| crystal | space group | system | functional | remark | result |
|---|---|---|---|---|---|
| CdHfF6 | No. 123 | ε_biax = -2.25% in the (001) plane | DFT-PBEsol | - | refractive index at 193 nm 1.595; Im(ñ) at 193 nm 0.215 |
| Pd3Au3In2 | No. 47 | -1.5% uniaxial strain parallel to [001] | DFT-r2SCAN | doubtful: two programs disagree under PBEsol | refractive index at 193 nm 1.458 |